Simulation summary

y-yttrium disilicate, valence-band holes; HSE06 + spin-orbit coupling (remark: The holes are so heavy that they may hop rather than move in bands, which the calculation assumes); Seebeck coefficient at 300 K (doping 1e+18 per cm³) 721 μV/K; Seebeck coefficient at 300 K (doping 1e+19 per cm³) 522 μV/K; Seebeck coefficient at 300 K (doping 1e+20 per cm³) 326 μV/K; Seebeck coefficient at 300 K (doping 1e+21 per cm³) 140 μV/K
Li₈PtO₆ (space group R3̄), valence-band holes; HSE06 + spin-orbit coupling (remark: The holes are so heavy that they may hop rather than move in bands, which the calculation assumes); Seebeck coefficient at 300 K (doping 1e+18 per cm³) 787 μV/K; Seebeck coefficient at 300 K (doping 1e+19 per cm³) 589 μV/K; Seebeck coefficient at 300 K (doping 1e+20 per cm³) 390 μV/K; Seebeck coefficient at 300 K (doping 1e+21 per cm³) 194 μV/K